Computed values

methylated amorphous SiO2 (a model of SiOCH), with 2.8 Si-CH3 and 1.4 OH per nm², reaction O-[C4H12NSi]* + MoCl5 → O-MoCl4* + [C4H12NSi]Cl at a full inhibitor layer of bis(dimethylamino)dimethylsilane (bound by SiMe2(NMe2)2 + H* → SiC4H12N* + C2H7N; 0.7 per nm²), 1.45 nm² cell, gas at 10 Pa
functional: transition-state theory on r2SCAN+rVV10
remark: not checked against measurements; one patch of a glass that a learned potential made; the adsorbed precursor is ionized, so this holds only at about one per cell; the slab may have a lower form; with estimated vibrations
log10 of the forward prefactor in s⁻¹ at 400 °C, with the adsorbed state as the initial state: 11.8
common logarithm of the forward reaction rate coefficient (per second, from the adsorbed state) at 400 °C: -9.1